Simulation summary

transition-state theory on optB88-vdW//r2SCAN+rVV10 (no better than guessing on published processes) gives the initial uptake of (tert-butylimido)tris(dimethylamido)tantalum after the inhibitor aniline (100 Pa; a full layer wherever it stays) on bare W(110) versus amorphous Si3N4 with 4.3 NH2 and 4.3 NH per nm² (precursor at 10 Pa) (remark: r2SCAN+rVV10 missed its lab check on sticking probabilities; first steps on ideal surfaces, not a film's selectivity; one patch of a glass that a learned potential made; the slab has a lower form; this approach missed its lab check on selectivity; uptake on W(110) is rough) a decadic logarithm of the uptake rate ratio r(W(110))/r(Si₃N₄) at 150 °C of -2.0, a decadic logarithm of the uptake rate ratio r(W(110))/r(Si₃N₄) at 250 °C of -2.9 and a decadic logarithm of the uptake rate ratio r(W(110))/r(Si₃N₄) at 350 °C of -2.9.